At the HSEsol level, TiZnCuCsSe₄ [Ama2, orthorhombic] shows a high-frequency relative permittivity of 4.85, a wavenumber of the lowest optical phonon at the Γ point of 33 cm^-1 and a maximum phonon frequency ω_max at Γ (with NAC) of 384 cm^-1.
According to r2SCAN, Au₅Ta₃Mg₄ [P4/mmm, tetragonal] has a modulus of rigidity (G) of 49 GPa and a Young's modulus of elasticity of 130 GPa.
At the r²SCAN, of the electrons alone, at long wavelengths level, Ga2MoO6 [P42/mnm] shows a birefringence of 0.161 and a refractive index of 2.447.
According to r²SCAN+U, PdMn₂O₆ [Pnma, orthorhombic] has a calculated direct band gap of 1.59 eV.
At the r²SCAN+U level, iron(III) antimonate [Pbcn, orthorhombic] shows a B0 of 177 GPa.
According to r²SCAN, an upper bound, NbCuO₃ [R3c, rhombohedral] has an E_nonpolar − E_polar of 1.9 meV atom⁻¹ and a polarization switching barrier of 1.9 meV atom⁻¹.
According to phonons alone in r²SCAN, at 300 K, V2ReH [I-4m2] has a r2SCAN electron mean free path at 300 K of 11.0 nm.
According to HSE06, Bi₄Au₂CuThLaBa [Cc, monoclinic] has a calculated VBM–CBM gap of 0.5 eV.
According to r2SCAN, the (001) surface of SrTi2O5 [Cmmm] has a surface energy per unit area of 0.9 J m⁻².
At the r2SCAN level, Be₈Si₃ [Ibam, orthorhombic] shows a calculated VBM–CBM gap of 0.0 eV.
At the PBEsol level, Pd₅Fe₃ [Cmmm, orthorhombic] shows a mean spin polarization of the phonon-limited electrical conductivity of 93 %, a maximum spin polarization of the phonon-limited current over all directions of 95 %, a magnitude of the mean phonon-limited current spin polarization of 93 % and a smallest principal value of the phonon-limited resistivity tensor at 300 K of 2.70 μΩ-cm.
According to r2SCAN, aluminum oxide [Cmc2₁, orthorhombic] has a D_calc of 2.58 g/cm3, an E_hull (compound itself excluded from the hull) of 98 meV atom⁻¹ and an E_coh per atom of 6.35 eV per atom. Measurements on Al2O3 (R-3c) find a density of 3.98 g/cm³ (ceramic, sintered). Measurements on Al2O3 (phase not stated) find a cohesive energy of 3076 kJ/mol (298 K, enthalpy of atomisation at 298.15 K).
At the Meep, on r²SCAN level, Hg₄Lu₃Dy [Im3̄m, cubic] shows a dense L/S contrast of the mask of 93.9 % and a mask-induced best-focus difference between two pitches of 8.9 nm.
According to r2SCAN, BiErO₄ [P2/c, monoclinic] has a modulus of rigidity (G) of 37 GPa and a Young's modulus of elasticity of 103 GPa.
At the Boltzmann equation in r²SCAN level, AlInCu₂Se₄ [I4̄, tetragonal] shows a lattice thermal conductivity anisotropy ratio κ_max/κ_min at 300 K (BTE, r2SCAN) of 1.04, a lattice thermal conductivity along the least conductive direction at 300 K (BTE, r2SCAN) of 5.07 W m⁻¹ K⁻¹, a mode-averaged phonon linewidth normalized by frequency at 300 K with the r2SCAN meta-GGA of 2.4 % and a directionally averaged lattice thermal conductivity κL at 300 K from the r2SCAN phonon BTE of 5.14 W m⁻¹ K⁻¹.
At the r2SCAN level, Ga₂Mo₃NbTi₂ [C2, monoclinic] (remark: the magnetic order is undecided) shows a total magnetic moment per atom of 0.1 μB per atom.